First-principles data

r2SCAN meta-GGA gives an Os3Ru electrode on a-HfO2 (remark: a learned potential made the glass; this method failed a lab check: effective work function on HfO₂) an effective work function of 4.433 eV.
r2SCAN meta-GGA predicts that Ru3Sr on amorphous HfO2 (remark: a learned potential made the glass; this method failed a lab check: effective work function on HfO₂) has an effective work function of 3.243 eV.
r2SCAN meta-GGA predicts that a crystalline PtRh electrode on a-Al2O3, interfacial oxygen 7 nm⁻² (remark: a learned potential made the glass; this method failed its lab check) has an effective work function of 6.756 eV.
r2SCAN meta-GGA gives a largely disordered Sr3Mo electrode on a-ZrO2, interfacial oxygen 2 nm⁻² (remark: a learned potential made the glass; this method failed its lab check) an effective work function of 3.431 eV.
r2SCAN meta-GGA gives a crystalline Mo3ZrN4 electrode on a-HfO2, interfacial oxygen 7 nm⁻² (remark: a learned potential made the glass; this method failed its lab check) an effective work function of 4.119 eV.
r2SCAN meta-GGA predicts that a Ta3Sr electrode on a-ZrO2 (remark: a learned potential made the glass; this method failed a lab check: effective work function on HfO₂) has an effective work function of 3.566 eV.
r2SCAN meta-GGA predicts that a Ti3Pt electrode on a-ZrO2 (remark: a learned potential made the glass; this method failed a lab check: effective work function on HfO₂) has an effective work function of 3.805 eV.
r2SCAN meta-GGA predicts that crystalline Ti3HfC4 on amorphous HfO2 with 7 O/nm² between them (remark: a learned potential made the glass; this method failed its lab check) has an effective work function of 3.776 eV.